formula; system; method; remark; result
(101) face of α-cristobalite (SiO2) bearing 4.9 single silanols (≡Si–OH) per square nanometre; "reaction O-AlCl(OH)* + H2O → O-Al(OH)2* + HCl (co-reactant's ligand exchange; following O-H* + AlCl3 → O-AlCl2* + HCl and then O-AlCl2* + H2O → O-AlCl(OH)* + HCl; the grafted Al is bonded to one O and one OH of the surface), A_cell = 1.63 nm²"; RPBE//r2SCAN+rVV10; not checked against measurements; "adsorption energy before reaction (negative if bound) -0.49 eV; reaction energy (from the separated reactants to the separated products) 0.36 eV; reaction energy (from the separated reactants to the adsorbed products, before desorption) 0.09 eV; desorption energy of the gaseous product 0.27 eV"
(100) silicon with a 2×1 dimer reconstruction and every dimer atom singly H-terminated; etch step (*Si)2(*SiH)SiBr + Br2(g) → (*Si)(*SiH)SiBr2 + *SiBr (Br2 breaking the Si-Si back bond), A_cell = 1.18 nm²; r2SCAN+rVV10; not checked against measurements; "adsorption energy before reaction (negative if bound) -0.37 eV; reaction energy (from the separated reactants to the product) -0.86 eV"
Ge(111) with a full layer of H, one on each top Ge atom; etch step (*Ge)SiH2Cl + H(g) → *Ge• + SiH3Cl(g) (H• breaking the last Si-Ge back bond, from the Si side), 1.25 nm² slab cell; rev-vdW-DF2//r2SCAN+rVV10; not checked against measurements; "adsorption energy before reaction (negative if bound) -0.04 eV; reaction energy (from the separated reactants to the separated products) -1.29 eV; reaction energy (from the separated reactants to the adsorbed products, before desorption) -1.54 eV; desorption energy of the gaseous product 0.25 eV"
β-Si3N4(0001) with NH2 at 6.0 × 10¹⁴ cm⁻² and NH at 6.0 × 10¹⁴ cm⁻²; reaction N-H* + Ga(NMe2)3 → N-Ga(NMe2)2* + HNMe2 (first ligand exchange), A_cell = 1.50 nm²; rev-vdW-DF2//r2SCAN+rVV10; not checked against measurements; "adsorption energy before reaction (negative if bound) -0.99 eV; reaction energy (from the separated reactants to the separated products) -0.37 eV; reaction energy (from the separated reactants to the separated products, at the best site found) -0.66 eV; reaction energy (from the separated reactants to the adsorbed products, before desorption) -1.41 eV; desorption energy of the gaseous product 1.05 eV"